First-principles data

Calculations on Ta substituting for W in D019 WIr3 [P63/mmc] (1 in 6) with r2SCAN yield a ΔE_sub of -1.6 eV.
With PBEsol, we obtain for the (0 1 0) face of Pt2Mo-type VNi2 (8.8 Å film) a surface energy per unit area of 3.3 J/m².
Calculations on the (0 0 1) face of SnF2 [P4_12_12] (15.0 Å film) with RPBE yield an IP of 5.7 eV.
With PBEsol, we obtain for the (1 0 0) face of NbAsP [C2/m] (8.0 Å film) (remark: doubtful: it includes the strain energy of another functional's geometry) a surface energy per unit area of 1.6 J/m².
Calculations on Sb substituting for Ta (site 3 of 3) in TaMoCN [P3m1] (16.7% Sb) with r2SCAN yield a cell parameter a of 2.969 Å, a cell length c of 17.74 Å and a ΔV/V (per-atom volumes) of 5.570 %.
With r2SCAN, we obtain for the neutral point defect Ir_i in hcp Ir (36-atom cell) a density of electronic states g(E) within roughly 0.4 eV on either side of the Fermi level of 1.096 states/eV per atom.
Calculations on the (1 0 0) face of Pt2GeSi [Pmn2_1] (3.6 Å film) with revPBE yield a computed energy band gap of 0.0 eV.
Calculations on the (001) surface of epsilon-Ag3Sn [Pmmn] (5.3 Å film) with PBE yield a surface energy per unit area of 0.6 J/m².
With PBEsol, we obtain for NbMoN2 [P6_3/mmc] a density of electronic states g(E) within roughly 0.2 eV on either side of the Fermi level of 0.349 states/eV per atom.
With PBE+D3(BJ), we obtain for the (0 1 0) face of GeSiO4 [Cmmm] (15.3 Å film) (remark: doubtful: it includes the strain energy of another functional's geometry) a surface energy per unit area of 1.3 J/m².
Calculations on a neutral S vacancy (next to 2 Bi and 4 Sb) in a sheet of BiSbSTe2 (20-atom cell) with HSE06 yield an IP of 4.5 eV.
Calculations on a two-dimensional structure of Sc4Se3Te3 [P2/m] (2 layers) with PBE+D3(BJ) yield a conduction band minimum below the vacuum level of 4.9 eV.
With vdW-DF-cx, we obtain for the (10-10) surface of TaNbC2 [R-3m] (4.6 Å film) (remark: doubtful: it includes the strain energy of another functional's geometry) a surface energy per unit area of 4.0 J/m².
Calculations on the point defect Fe_Cr in CrSiTe3 [R-3] (1 in 6) with rev-vdW-DF2 yield a cell parameter a of 6.800 Å, a cell length c of 20.23 Å, a mean dopant–neighbour distance over the 6 closest atoms of 2.663 Å and a ΔV/V (per-atom volumes) of -1.254 %.
With SevenNet-l3i5 (machine-learned potential), we obtain for a neutral N vacancy (site 1 of 2) in β-Ge3N4 [P63/m] (28-atom cell, Ge-rich) an E_f of 1.6 eV.
With LDA, we obtain for the (0 1 0) face of CoCuAl2 [Cmmm] (9.8 Å film) a surface energy per unit area of 2.3 J/m².